| Crystal | Symmetry | Functional | Result |
|---|---|---|---|
| NiRh₅Al₄ | P4/mmm, #123 | r2SCAN+SOC | orbital moments (spins along c, Ni) 0.098 μB; orbital moments (spins along a, Ni) 0.084 μB |
| CsCo₂ScCl₈ | C2/m, #12 | r2SCAN+U+rVV10 | electron mass (along b) 11 m_e; electron mass (at 2° from a) 22 m_e |